First-principles data

r2SCAN+rVV10 predicts that substitutional Fe on the Ge site in GeCu2O4 [C2/c] (1 out of 4) has a net spin moment of the cell of 4 μB and a largest spin moment on one atom of 3.448 μB. HSEsol gives NdNi2Sb2 [P4/nmm] a calculated band gap of 0.0 eV. r2SCAN50 gives RbK2Cu3As2 [R-3m] a calculated widest gap near the Fermi level of 4.302 eV and a calculated gap between filled and empty levels of 4.302 eV. hybrid DFT (HSE06) predicts that substitutional N on the Se site in Ba2Zn2O2SeTe [P3m1] (1 out of 4) has a substitution energy of 4.8 eV. PET-OMat-S (machine-learned potential) predicts that the (11-20) MgYCuP2 surface [P3m1] (slab thickness = 8.0 Å) has a surface energy of 1.0 J/m2. HISS gives VOF [Pnma] a calculated widest gap near the Fermi level of 4.505 eV, a calculated gap between filled and empty levels of 4.505 eV and a largest spin moment on one atom of 1.702 μB. DFT (r2SCAN) gives the (010) BaSr5O6 surface [C2/m] (slab thickness = 11.0 Å) an ionization energy of 3.2 eV. hybrid DFT (HSE06) predicts that the (110) BeGeSb2 surface [I-42d] (slab thickness = 10.3 Å) has a calculated band gap of 0.5 eV. HISS gives the (11-20) HgZnSeTe surface [P3m1] (slab thickness = 8.6 Å) an electron affinity of 4.0 eV. DFT (LDA) predicts that a slab cut parallel to the (111) plane of CoPt3 (with a thickness of about 11 Å) has a work function of 5.8 eV. BEEF-vdW gives In substituting for Si (next to 4 Hf and 5 Pd) in HfPdSi [P21/m] (1 in 12) a density of states within about 0.4 eV of the Fermi level of 0.344 states/eV per atom. DFT (r2SCAN) predicts that Mo substituting for Ta in TaNi [P4/nmm] (1 in 16) has a density of states within about 0.4 eV of the Fermi level of 0.539 states/eV per atom.